DFT results

ZnAuF5 in P-1
functional: r2SCAN
field gradient Vzz (Zn): -7.90 ×10²¹ V/m²
field gradient's asymmetry (Zn): 0.21
quadrupole coupling size (Zn): 23.3 MHz
highest NQR line (Zn): 6.93 MHz

C8H18Cu3N12O6S2 in P-1
functional: r2SCAN+rVV10
field gradient Vzz (S): -20.7 ×10²¹ V/m²
field gradient's asymmetry (S): 0.40
quadrupole coupling size (S): 34.7 MHz
highest NQR line (S): 17.8 MHz

rhombohedral Y₄AgZnAl₂ in R-3m
functional: r2SCAN
field gradient Vzz (Al): -0.05 ×10²¹ V/m²
field gradient's asymmetry (Al): 0.00
quadrupole coupling size (Al): 0.186 MHz
highest NQR line (Al): 0.056 MHz

Rh4Sn3Te in Pm
functional: r2SCAN
field gradient Vzz (Te): -8.95 ×10²¹ V/m²
field gradient's asymmetry (Te): 0.60

hexagonal Ca₂NiCuAs₂ in P-6m2
functional: r2SCAN
field gradient Vzz (Ca): -0.68 ×10²¹ V/m²
field gradient's asymmetry (Ca): 0.00
quadrupole coupling size (Ca): 0.672 MHz
highest NQR line (Ca): 0.144 MHz
field gradient Vzz (Cu): 8.61 ×10²¹ V/m²
field gradient's asymmetry (Cu): 0.00

trigonal Ti₄CSb₂P in P-3m1
functional: r2SCAN
field gradient Vzz (C): 0.16 ×10²¹ V/m²
field gradient's asymmetry (C): 0.00
field gradient Vzz (Sb): -19.3 ×10²¹ V/m²
field gradient's asymmetry (Sb): 0.00
quadrupole coupling size (Sb): 253 MHz
highest NQR line (Sb): 75.9 MHz

tetragonal Na₅Tb₄Si₄O₁₆F in I-4
functional: r2SCAN
field gradient Vzz (Si): 1.19 ×10²¹ V/m²
field gradient's asymmetry (Si): 0.26
field gradient Vzz (F): -4.02 ×10²¹ V/m²
field gradient's asymmetry (F): 0.00

tetragonal La₂RuPd₃Ge₄ in P-4m2
functional: r2SCAN
field gradient Vzz (La): 2.27 ×10²¹ V/m²
field gradient's asymmetry (La): 0.89
quadrupole coupling size (La): 11.3 MHz
highest NQR line (La): 2.22 MHz
field gradient Vzz (Ru): -2.78 ×10²¹ V/m²
field gradient's asymmetry (Ru): 0.00

orthorhombic Zr₄BN in Imma
functional: r2SCAN
field gradient Vzz (B): -0.33 ×10²¹ V/m²
field gradient's asymmetry (B): 0.35
quadrupole coupling size (B): 0.320 MHz
highest NQR line (B): 0.163 MHz
field gradient Vzz (N): -0.70 ×10²¹ V/m²
field gradient's asymmetry (N): 0.04

ScVO4 in P21/c
functional: r2SCAN
field gradient Vzz (Sc): 4.04 ×10²¹ V/m²
field gradient's asymmetry (Sc): 0.55
quadrupole coupling size (Sc): 21.5 MHz
highest NQR line (Sc): 4.46 MHz
field gradient Vzz (V): 8.11 ×10²¹ V/m²
field gradient's asymmetry (V): 0.72

rhombohedral Li₃CaCoN₃ in R-3
functional: r2SCAN
field gradient Vzz (N): 1.80 ×10²¹ V/m²
field gradient's asymmetry (N): 0.68
quadrupole coupling size (N): 0.892 MHz
highest NQR line (N): 0.821 MHz

triclinic C₁₃H₂₀ClN₃O₂ in P-1
functional: r2SCAN+rVV10
field gradient Vzz (Cl): -2.43 ×10²¹ V/m²
field gradient's asymmetry (Cl): 0.93
quadrupole coupling size (Cl): 4.80 MHz
highest NQR line (Cl): 2.72 MHz

monoclinic Rb₂BiPuTe₄ in P2/m
functional: r2SCAN+rVV10
field gradient Vzz (Bi): 7.14 ×10²¹ V/m²
field gradient's asymmetry (Bi): 0.80
quadrupole coupling size (Bi): 72.9 MHz
highest NQR line (Bi): 11.5 MHz

monoclinic InGaF₄ in C2/c
functional: r2SCAN
field gradient Vzz (In): -4.71 ×10²¹ V/m²
field gradient's asymmetry (In): 0.27
quadrupole coupling size (In): 87.9 MHz
highest NQR line (In): 14.6 MHz
field gradient Vzz (Ga): -6.34 ×10²¹ V/m²
field gradient's asymmetry (Ga): 0.04

Sc3Co2IrSn3 in P-62m
functional: r2SCAN
field gradient Vzz (Sc): -0.54 ×10²¹ V/m²
field gradient's asymmetry (Sc): 0.38
quadrupole coupling size (Sc): 2.89 MHz
highest NQR line (Sc): 0.611 MHz
field gradient Vzz (Co): 5.09 ×10²¹ V/m²
field gradient's asymmetry (Co): 0.79

tetragonal BaHo₂PdO₅ in P4/mbm
functional: r2SCAN
field gradient Vzz (Ba): -8.72 ×10²¹ V/m²
field gradient's asymmetry (Ba): 0.00
quadrupole coupling size (Ba): 49.7 MHz
highest NQR line (Ba): 24.9 MHz

tetragonal CaNiPdSi₂ in I-4m2
functional: r2SCAN
field gradient Vzz (Ca): -0.43 ×10²¹ V/m²
field gradient's asymmetry (Ca): 0.00
quadrupole coupling size (Ca): 0.424 MHz
highest NQR line (Ca): 0.091 MHz
field gradient Vzz (Ni): -0.61 ×10²¹ V/m²
field gradient's asymmetry (Ni): 0.00

Hf2In5 in P4/mbm
functional: r2SCAN
field gradient Vzz (Hf): -16.8 ×10²¹ V/m²
field gradient's asymmetry (Hf): 0.51
quadrupole coupling size (Hf): 1366 MHz
highest NQR line (Hf): 285 MHz

Ba5Re3O15Br in P63cm
functional: r2SCAN
field gradient Vzz (Re): 43.8 ×10²¹ V/m²
field gradient's asymmetry (Re): 0.02
quadrupole coupling size (Re): 2053 MHz
highest NQR line (Re): 616 MHz
field gradient Vzz (Br): -0.39 ×10²¹ V/m²
field gradient's asymmetry (Br): 0.00

Pd2PtGa in P4/mbm
functional: r2SCAN
field gradient Vzz (Pd): 4.00 ×10²¹ V/m²
field gradient's asymmetry (Pd): 0.83
quadrupole coupling size (Pd): 63.8 MHz
highest NQR line (Pd): 17.3 MHz
field gradient Vzz (Ga): 5.97 ×10²¹ V/m²
field gradient's asymmetry (Ga): 0.14

MgGa2 in Cmmm
functional: r2SCAN
field gradient Vzz (Mg): 0.03 ×10²¹ V/m²

rhombohedral K₈HBr₃Cl₄ in R-3m
functional: r2SCAN+rVV10
field gradient Vzz (H): 0.006 ×10²¹ V/m²
field gradient's asymmetry (H): 0.00
quadrupole coupling size (H): 0.0004 MHz
highest NQR line (H): 0.0003 MHz
field gradient Vzz (Br): -1.24 ×10²¹ V/m²
field gradient's asymmetry (Br): 0.09

monoclinic Cs₃Ce₂SnS₆ in C2/m
functional: r2SCAN+rVV10
field gradient Vzz (Sn): -0.63 ×10²¹ V/m²
field gradient's asymmetry (Sn): 0.24

monoclinic Ba₂PbF₈ in Cm
functional: r2SCAN
field gradient Vzz (Ba): -11.0 ×10²¹ V/m²
field gradient's asymmetry (Ba): 0.39
quadrupole coupling size (Ba): 63.0 MHz
highest NQR line (Ba): 32.3 MHz
field gradient Vzz (Pb): 27.1 ×10²¹ V/m²
field gradient's asymmetry (Pb): 0.04